First-principles data

Q: What does LDA give for CrPt2Zn in P4/mmm (remark: doubtful: it includes the strain energy of another functional's geometry)?
A: The energy of formation is -0.31 eV per atom.

Task: estimate the HSE12s result for LaCu3Al2 in P6/mmm.
Answer: calculated band gap 0.00 eV